Calculated properties

HSE06 on r²SCAN+rVV10 geometries gives an unsupported 6-cation-layer (010) slab cleaved from ferroelectric o-HfO2 (Pca21) (P ∥ c, 2 × (O → 2 F) per face, 26 Å² cell) (remark: not checked against measurements; the bare film is only metastable; it may have no barrier to the lower form; only metastable) an E_sub per substitution of 2 F for one O on the pristine slab, using HF and producing H2O (negative when energetically favoured) of -2.433 eV and a change in ionization potential relative to the bare film (from the bulk VBM, averaged over both surfaces) of -0.14 eV. PBEsol on r²SCAN+rVV10 geometries predicts that an isolated slab with 8 metal-atom layers built from bulk P42/nmc Hf0.5Zr0.5O2 in the (100) orientation (3 NH3 adsorbed on each side of the slab per 37 Å² cell, Hf and Zr on alternating planes, indexed to a 3.6 × 3.6 × 5.2 Å bulk cell) (remark: not checked against measurements; the bare film is only metastable) has an average adsorption energy E_ads per NH3 molecule, referenced to the clean slab (negative if favourable) of -1.026 eV. one-shot HSE06 on r²SCAN+rVV10 orbitals and geometries gives an unsupported 6-cation-layer (001) slab cleaved from ferroelectric o-ZrO2 (Pca21) (polarization along c, per 27 Å² cell: 2 H2O on each side, 1 H⁺ removed from the positive side and added to the negative side) (remark: not checked against measurements; rough, as the bare film leaves this phase) a H2O uptake energy per cell with respect to the clean slab (negative values favor uptake) of -4.589 eV.